HSE06 run on O interstitial near the amorphous HfO2/amorphous InGa3Zn2O8 interface, 0.3 Å deep in a-InGa3Zn2O8 from interface 1, 1 O + 2 Zn bonded in charge state +1, 2 Hf + 2 Zn bonded in charge state -2 (remark: one site in one model; a metastable level; includes a wider rearrangement of the stack; this method missed its lab check) finished: thermodynamic transition level ε(-1/-2) relative to the valence band maximum of amorphous InGa3Zn2O8 = 1.53 eV, energy from the -1/-2 transition level up to the amorphous InGa3Zn2O8 CBM = 1.33 eV, thermodynamic transition level ε(-1/-2) relative to the valence band maximum of amorphous HfO2 = 0.98 eV, energy from the -1/-2 transition level up to the amorphous HfO2 CBM = 4.57 eV
TASK run on interstitial Ga near the interface of amorphous Al2O3 on amorphous InGa3Zn2O8, 6.8 Å into the amorphous InGa3Zn2O8 from interface 1, bonded to 4 O at charge +3, bonded to 1 In + 3 O at charge +1 (remark: one site in one model; one charge is only metastable; the glass itself may hold the carrier; includes a wider rearrangement of the stack; not converged with the cell's size; the same calculation in HSE06 missed its lab check) finished: thermodynamic transition level ε(+3/+2) relative to the valence band maximum of amorphous InGa3Zn2O8 = 3.54 eV